Within MACE-MPA-0 (machine-learned potential), LuCu₂InO₄ in P3̄m1 is found to have a K_0 of 117 GPa.

Y₄AlN₅ in I4/mmm was studied in PBEsol (remark: doubtful: the gap is so narrow that the bands may be crossed or inverted), where its theoretical lowest direct bandgap equals 0.141 eV.

BaSrHf₂O₆ in Imm2 was studied in PBE+U, where its electron effective mass equals 0.57 m_0.

Within PBE0@PBE, a two-dimensional crystal of Bi₂S₃ (biaxial in-plane strain ε = +1%) is found to have an electron affinity (EA) of 4.98 eV.